First-principles data

(001) Au2Cu3 surface (No. 71), 14.6-Å-thick slab by r2SCAN → average DOS within approximately ±0.2 eV of the Fermi level 0.285 states/eV per atom
Sc6C2Bi3 (I4/mmm), (101) surface, 4.3 Å film by HSE06 → average DOS within approximately ±0.2 eV of the Fermi level 0.667 states/eV per atom
(11-20) PdNi6 surface (No. 166), 6.3-Å-thick slab by LDA → average DOS within approximately ±0.2 eV of the Fermi level 1.818 states/eV per atom, spin polarization near E_F -77.02 %, largest atomic spin magnetic moment 0.808 μ_B
Y5PtAu4 (No. 123) by vdW-DF3-opt2 → average DOS within approximately ±0.2 eV of the Fermi level 0.634 states/eV per atom
(100) Sc4TiN4 surface (No. 87), 7.0-Å-thick slab by HISS → average DOS within approximately ±0.2 eV of the Fermi level 0.338 states/eV per atom
(100) Au2Cu8Si surface (No. 12), 19.0-Å-thick slab by HISS (remark: doubtful) → average DOS within approximately ±0.2 eV of the Fermi level 0.236 states/eV per atom
(100) TiBi2 surface (No. 70), 5.7-Å-thick slab by r2SCAN+SOC → average DOS within approximately ±0.2 eV of the Fermi level 0.583 states/eV per atom
(110) YScAg4 surface (No. 123), 10.1-Å-thick slab by LDA → average DOS within approximately ±0.2 eV of the Fermi level 0.621 states/eV per atom
(11-20) Fe2Co2Ni surface (No. 160), 7.4-Å-thick slab by r2SCAN → average DOS within approximately ±0.2 eV of the Fermi level 0.760 states/eV per atom, spin polarization near E_F -55.35 %, largest atomic spin magnetic moment 3.236 μ_B
(11-20) CoPdNi3 surface (No. 160), 3.8-Å-thick slab by r2SCAN → average DOS within approximately ±0.2 eV of the Fermi level 0.866 states/eV per atom, largest atomic spin magnetic moment 2.164 μ_B
Pt3S2Se2Te2 (No. 8) by SG4 → average DOS within approximately ±0.2 eV of the Fermi level 0.302 states/eV per atom
Cu2STe (P4mm), sheet, 4 layers by r2SCAN+D3(BJ) → average DOS within approximately ±0.2 eV of the Fermi level 0.646 states/eV per atom